Computed values

Q: What does PBE+D3(BJ) give for Sn2TaSe6 in #164 ((0001) in-plane biaxial strain of +1%)?
A: The volume per atom is 24.4 Å3/atom.

Q: What does PET-OMAD-S (machine-learned potential) give for Y10Ge3Si3 in #189 (-2.25% axial strain along [0001] at fixed cross-section)?
A: The strain energy is 4.202 meV atom⁻¹ and the uniaxial stress σ (positive in tension) is -2.516 GPa.

Task: estimate the PBE result for HfWO4 in #65 (+2.4% biaxial strain in (001), no Poisson relaxation).
Answer: computed bandgap energy 0.00 eV

Task: estimate the HSE06@PBE result for GaIn2P3 in #156 (+1.5% axial strain along [0001] at fixed cross-section).
Answer: computed bandgap energy 1.23 eV